Computed values

## single CuInP2S6-type layer of CuInP2Se6, at -1% biaxial strain, uniform polarization reversal at fixed lattice
HSE06 on r²SCAN+rVV10 geometries results
remark: not checked against measurements; not at this method's own saddle
switching barrier: 75.13 meV per 10-atom cell